First-principles data

## rhombohedral Ga3Al4P2As5 (R3m, #160), neutral As on the Ga site (site 3 of 3), 56-atom cell, chemical potentials of the pure elements
DFT (PBEsol) results
E_form: 2.0 eV

## orthorhombic Ta2O5 (Pmmn, #59), Cr replacing Ta, 12.5% Cr doping
DFT (PBEsol) results
net spin magnetisation per cell: 1 μB

## rutile-type ZrO2, neutral O self-interstitial, 24-atom simulation cell, Zr-rich chemical potentials
PET-OMat-S (machine-learned potential) results
E_form: 6.4 eV

## tetragonal La2Ni4SbAs3 (P-4m2, #115), Ga replacing Sb, site fraction 1/4
DFT (r2SCAN) results
lattice constant a: 4.261 Å
c-axis length: 9.692 Å
average distance from the dopant site to its 4 nearest neighbors: 2.415 Å
per-atom volume change ΔV/V_0: -1.291 %

## Mg2Sc3Ni2 (Cmmm), (110) surface, 7.2 Å film
DFT (r2SCAN) results
surface energy per unit area: 1.4 J m⁻²

## tetragonal La2Au4Al3Si (P-4m2, #115)
HLE17 results
near-Fermi-level density of states (DOS, window half-width ≈ 0.4 eV): 0.965 states/eV per atom

## orthorhombic Cd3Zn2S4Te (Imm2, #44), neutral vacancy on the Cd sublattice (site 3 of 3), 30-atom cell, chemical potentials of the pure elements
AM05 results
remark: doubtful: it includes the strain energy of another functional's geometry
E_form: 3.6 eV

## BiSb5Se6Te3 (P1)
r2SCAN+D3(BJ) results
lattice constant a: 4.129 Å
length of lattice vector b: 10.15 Å
c-axis length: 10.94 Å